DFT results

Task: estimate the r²SCAN+rVV10 result for a Pd(100)/TiRu(100) junction.
Answer: ideal work of separation (W_sep) 5.26 J m⁻², minimum distance across the interface d_min 2.39 Å and contact potential Vc 1.13 eV

Q: What does r²SCAN+rVV10 give for an AlN(10-10)/Nb2O5(001) junction, coincidence cell 2?
A: The ideal work of separation (W_sep) is 1.60 J m⁻², the minimum distance across the interface d_min is 1.78 Å and the interfacial dipole is -0.145 eV.

Q: What does r²SCAN+rVV10 give for a MgF2(100)/Mg2NF(001) junction?
A: The ideal work of separation (W_sep) is 0.852 J m⁻², the minimum distance across the interface d_min is 1.91 Å and the interfacial dipole is 1.76 eV.

Q: What does r²SCAN+rVV10 give for Ibam Na3AgO2(110) on C2/m Ga2O3(100)?
A: The ideal work of separation (W_sep) is 1.28 J m⁻², the minimum distance across the interface d_min is 1.89 Å and the interfacial dipole is -2.48 eV.